At the rVV10 level, a 2D sheet of MgBi2Te4 (R-3m, #166) (thickness 1 layer) shows an electron affinity (EA) of 4.34 eV.
At the BEEF-vdW level, a SrY4Se5(100) slab (C2/m, #12) (thickness t = 11.8 Å) shows a work function φ of 3.57 eV.
According to EAM (force field), W3Ta3Al2 (Pmm2) has a volume per atom of 17.6 Å³ per atom.
At the DFT-HSE06 level, cadmium at the calcium position in CaTl2O4 (Cmcm, #63) (site fraction 1/6) shows a ΔE_sub of 4.34 eV.
At the r2SCAN+SOC level, a V4InC2As(11-20) slab (P-6m2, #187) (thickness t = 7.6 Å) shows a work function φ of 4.12 eV.
According to HSE06@PBE, a SrBi2O6(11-20) slab (P-31m, #162) (thickness t = 5.6 Å) has a computed VBM–CBM gap of 2.47 eV. In experiments on bulk SrBi2O6 (P-31m), the optical gap is 2.0 eV (diffuse reflectance).
At the DFT-PBEsol level, YTaN2 (P6_3/mmc, #194) shows a formation energy per atom of -1.63 eV/atom.
At the DFT-PBEsol level, a neutral Fe vacancy in Ra2FeTaO6 (Fm-3m) (40-atom cell) (remark: not the ground state; doubtful: the moment doesn't fit the electron count, so bands are partly filled on this k-mesh) shows a total spin moment ms of the cell of 11.78 μ_B and a largest single-site spin moment (m_max) of 3.154 μ_B.
At the PET-OMat-S (machine-learned potential) level, aluminum at the germanium position in Na2Ga2GeSe6 (Fdd2, #43) (site fraction 1/4) shows a ΔE_sub of -0.99 eV.
At the DFT-HSE06 level, a neutral ruthenium vacancy defect in Ca3Ru4Ge4 (I-43m, #217) (44-atom cell, μi = μi(pure element)) (remark: doubtful: it includes the strain energy of another functional's geometry) shows a defect formation enthalpy ΔHf of 1.20 eV.
At the mBJ level, a neutral F interstitial in Mg2Cd4S3Se3 (P2/m) (24-atom cell) shows a total spin moment ms of the cell of 1 μ_B and a largest single-site spin moment (m_max) of 0.366 μ_B.
At the DFT-PBEsol level, cadmium at the indium position (site 2 of 2) in KScIn2Br6 (R3, #146) (site fraction 1/6) shows a ΔE_sub of 0.92 eV.